First-principles data

Q: What does PBE0-D3(BJ)//ωB97X-D3(BJ) give for the O-transfer channel of the gas-phase Pt(CH₃)₂(CO)₂ + N₂O reaction leading to PtO(CH₃)₂(CO)₂ + N₂ (remark: the same calculation in ωB97M-V missed its lab check on transition metals' reaction enthalpies; a species has a lower, rearranged form)?
A: The ΔH_rxn at 298 K is 93.2 kJ/mol.

Task: estimate the ωB97M-V//ωB97X-D3(BJ) result for the gas-phase protolysis SiH3N(CH3)2 + (CH3)3CNH2 → SiH3NHC(CH3)3 + HN(CH3)2.
Answer: ΔH_rxn at 298 K 1.3 kJ/mol, Gibbs free energy change for the reaction at 100 °C and 1 bar 2.6 kJ/mol, Gibbs free energy change for the reaction at 200 °C and 1 bar 3.1 kJ/mol, Gibbs free energy change for the reaction at 300 °C and 1 bar 3.7 kJ/mol and Gibbs free energy change for the reaction at 400 °C and 1 bar 4.3 kJ/mol